Simulation summary

## MgCd2HgTe4 [R3m], (11-20) slab, 11.5 Å thick film
r²SCAN results
calculated Eg^dir: 1.506 eV

## RbNaPb2As2 [P3m1], (11-20) surface, 4.3 Å film
HSE06 results
calculated Eg^dir: 1.411 eV

## CsSnFBr2 [P2_1/m], (010) slab, 13.1 Å thick film
optB88-vdW results
remark: doubtful: the cells may differ in a second way, such as a distortion that only some of them made, so their differences needn't come from the stated change
calculated Eg^dir: 3.130 eV

## GaAl2P3 [P31m], (10-10) slab, 11.6 Å thick film
r²SCAN results
calculated Eg^dir: 2.119 eV

## In2Ga3P4As [Cm], (010) slab, 4.0 Å thick film
HSE06 results
calculated Eg^dir: 2.615 eV

## MgZn4S4Se [Imm2], (100) slab, 5.8 Å thick film
BEEF-vdW results
calculated Eg^dir: 2.073 eV

## In4S2Se3Te [Pm]
HSE06+D3 results
calculated Eg^dir: 1.101 eV

## Ba2Ca2SbBiS [I4mm], (100) slab, 5.2 Å thick film
PBEsol results
calculated Eg^dir: 1.287 eV